{"formula": "CaAu4InGa2", "sg": "R-3m", "xc": "DFT-r2SCAN", "calculated band gap [eV]": 0.00}
{"formula": "SmYbSe3 (samarium ytterbium selenide)", "sg": "#63", "xc": "DFT-HSE06", "remark": "4f moments left out", "size of the largest magnetic moment inside any ytterbium atomic sphere [μB]": 0.95}
{"formula": "intermetallic Nb2WMn", "sg": "#123", "xc": "DFT-r2SCAN", "magnetic moment per atom [μB per atom]": 0.00}
{"formula": "ThReBr", "sg": "P-3m1", "xc": "r2SCAN+rVV10", "reflectance at 450 nm [%]": 31, "reflectance at 550 nm [%]": 38, "reflectance at 633 nm [%]": 37, "reflectance at 650 nm [%]": 37}
{"formula": "CuPtSe4 (copper platinum selenide)", "sg": "#10", "xc": "DFT-r2SCAN", "absorption cross section per unit volume of a small sphere in water from 400 to 700 nm [μm²/μm³]": 17, "absorption cross section per unit volume of a small sphere in water from 700 to 1350 nm [μm²/μm³]": 4.6}
{"formula": "intermetallic Sc3Cu", "sg": "#62", "xc": "DFT-r2SCAN", "number of interstitial electrons per formula unit": 0.56}
{"formula": "Fr2TeBr4Cl2", "sg": "#139", "xc": "r2SCAN+rVV10", "mean net atomic charge of Fr from Bader analysis [e]": 0.87, "mean net atomic charge of Te from Bader analysis [e]": 1.55, "mean net atomic charge of Br from Bader analysis [e]": -0.52, "mean net atomic charge of Cl from Bader analysis [e]": -0.61}
{"formula": "RbZn4Sb3O12", "sg": "#146", "xc": "DFT-r2SCAN", "energy above the hull (EAH) [meV atom⁻¹]": 0.0, "E_coh per atom [eV/atom]": 4.09, "crystallographic density D_x [g/cm3]": 5.94, "formation energy with SOC [eV/atom]": -1.667}